Calculated properties

## LiCr(TeO₃)₂ in P3
r2SCAN+U results
formation energy: -1.66 eV per atom

## Cs₂RbHf₃Ge₃SbO₁₆ in Pc
r2SCANh results
formation energy: -2.56 eV per atom

## AsS₂ in P3̄m1
rev-vdW-DF2 results
formation energy: -0.01 eV per atom

## Fe₅Ni₄Si₁₈ in I4/mmm
r²SCAN results
formation energy: -0.27 eV per atom

## MgGa2GeN4 in I-42m
HSE06 results
formation energy: -0.57 eV per atom

## orthorhombic BeSiN2 in Pna21
HSE06 results
formation energy: -1.31 eV per atom

## Mn₂NiAl₂B₂ in P2/m
r²SCAN results
formation energy: -0.44 eV per atom

## C49 ZrSi₂
r²SCAN results
formation energy: -0.66 eV per atom
observed: formation enthalpy = -159.4 kJ/mol (orthorhombic, 298 K)

## Ir₃GeTe in P4/nmm
r2SCAN+rVV10 results
formation energy: -0.03 eV per atom

## BeB₂S₄ in Pc
r²SCAN results
formation energy: -0.66 eV per atom

## Ag₃Au₃Ta₂Te₈ in R3m
r2SCAN+rVV10 results
formation energy: -0.20 eV per atom

## Na₉RhSi₆O₁₈ in R3c
r2SCAN+rVV10 results
formation energy: -2.51 eV per atom

## SiS in Pnma
r2SCAN+D4 results
formation energy: -0.49 eV per atom

## orthorhombic perovskite FeTiO₃
r2SCAN+U results
formation energy: -2.53 eV per atom
observed: FeTiO3 (ilmenite, R-3): formation enthalpy = -1231.9 kJ/mol (298 K, internally consistent dataset, optimised value)

## Sr3BP3 in P63/m
HSE06 results
formation energy: -0.88 eV per atom

## InAsS4 in I-4
r²SCAN results
formation energy: -0.31 eV per atom